r2SCAN gives orthorhombic La$_{2}$IrCu$_{3}$ in Fmmm a mean Bader charge (La) of 1.50 e, a mean Bader charge (Ir) of -1.49 e and a mean Bader charge (Cu) of -0.51 e.